First-principles data

formula; case; theory; remark; result
amorphous gallium zinc oxide with an atomic Ga:Zn ratio of 5:1; "O atom (bonded to 2 Ga and 1 Zn; 1.62 Å from the defect) at interstitial H (charge +1; as a hydroxyl; nearest metals Ga at 2.4 Å, Ga at 2.4 Å, Ga at 2.6 Å, Zn at 2.7 Å and Zn at 3.1 Å)"; LAK on r2SCAN geometries; "such values missed their lab check; a learned potential made the glass"; ¹⁷O NMR quadrupolar coupling parameter C_Q 3.14 MHz
amorphous multicomponent oxide with In, Ga and Zn cations in a mole ratio of 1:3:6; O atom (bonded to 1 Ga and 3 Zn at 1.90 to 2.09 Å), pristine structure from quench run 5; r2SCAN; "such values missed their lab check; a learned potential made the glass; the sign means little, as η is near 1"; "¹⁷O NMR quadrupolar coupling parameter C_Q 2.61 MHz; EFG tensor asymmetry 0.99"
amorphous multicomponent oxide with In, Ga and Zn cations in a mole ratio of 2:1:3; "O atom (bonded to 2 In and 1 Ga; 3.54 Å from the defect) at an O vacancy (charge 0; the missing O was bonded to 3 In and 1 Zn; nearest metals In at 1.7 Å, Zn at 1.9 Å, In at 2.5 Å, In at 2.6 Å and In at 3.2 Å)"; LAK on r2SCAN geometries; "such values missed their lab check; a learned potential made the glass; includes a lasting rearrangement of the glass"; ¹⁷O NMR quadrupolar coupling parameter C_Q 4.81 MHz
amorphous multicomponent oxide with In, Ga and Zn cations in a mole ratio of 2:1:1; "O atom (bonded to 2 In and 2 Ga; 3.17 Å from the defect) at an O vacancy (charge +2; the missing O was bonded to 2 In, 1 Ga and 1 Zn; nearest metals In at 2.1 Å, Ga at 2.4 Å, In at 2.7 Å, Zn at 2.7 Å and In at 3.5 Å)"; HSE06 on r2SCAN geometries; "such values missed their lab check; a learned potential made the glass"; ¹⁷O NMR quadrupolar coupling parameter C_Q 2.88 MHz
amorphous gallium zinc oxide with an atomic Ga:Zn ratio of 2:1; "O atom (bonded to 2 Ga and 2 Zn; 3.70 Å from the defect) at an O vacancy holding one H (charge -1; as H on metal; the missing O was bonded to 2 Ga and 1 Zn; nearest metals Ga at 1.6 Å, Zn at 1.8 Å, Ga at 3.1 Å, Zn at 3.4 Å and Ga at 3.5 Å)"; LAK on r2SCAN geometries; "such values missed their lab check; a learned potential made the glass; metals trap two of the electrons"; ¹⁷O NMR quadrupolar coupling parameter C_Q -2.38 MHz
amorphous In2O3; "O atom (bonded to 4 In; 3.13 Å from the defect) at an O vacancy holding one H (charge +1; as H on metal; the missing O was bonded to 4 In; nearest metals In at 2.0 Å, In at 2.3 Å, In at 2.4 Å, In at 2.8 Å and In at 4.0 Å)"; LAK on r2SCAN geometries; "such values missed their lab check; a learned potential made the glass"; ¹⁷O NMR quadrupolar coupling parameter C_Q 3.37 MHz
amorphous multicomponent oxide with In, Ga and Zn cations in a mole ratio of 1:2:1; "O atom (bonded to 1 In, 1 Ga and 1 Zn; 3.23 Å from the defect) at interstitial H (charge +1; as a hydroxyl; nearest metals Ga at 2.4 Å, Ga at 2.8 Å, Ga at 2.8 Å, Zn at 2.8 Å and Ga at 2.9 Å)"; HSE06 on r2SCAN geometries; "such values missed their lab check; a learned potential made the glass; includes a lasting rearrangement of the glass"; ¹⁷O NMR quadrupolar coupling parameter C_Q 5.65 MHz
amorphous In-Ga-Zn oxide (In:Ga:Zn = 2:3:1); O atom (bonded to 2 In and 1 Zn at 1.90 to 2.23 Å), defect-free, quenched sample 5; HSE06 on r2SCAN geometries; "such values missed their lab check; a learned potential made the glass; the sign means little, as η is near 1"; ¹⁷O NMR quadrupolar coupling parameter C_Q 0.96 MHz